First-principles data

compound	symmetry	system	method	ionization potential (IP) [eV]
AlP	P42/mnm	(001) surface, 15.6 Å film	PBEsol+D3(BJ)	5.76